DFT results

We ran HSE06 on Al1 Mn1 Mo1 W1 (F4̄3m, #216) (at the lattice parameters of WMnFeAl) and found that its theoretical band gap is 0.0 eV.
When Au2 Ca2 Co1 Ni1 P4 (C222, #21) is calculated with HISS (remark: doubtful: the cell isn't fully relaxed), the density of electronic states g(E) within roughly 0.2 eV on either side of the Fermi level is 0.140 states/eV per atom, the spin polarisation near the Fermi level is 10.26 % and the maximum atom-resolved spin moment is 1.886 Bohr magnetons.